Calculated properties

Formula	Space group	Case	Functional	Electron effective mass m* [mₑ]
Mg4Mo3WN8	Imm2, #44	under biaxial strain of -3% in the (001) plane	r2SCAN meta-GGA	0.57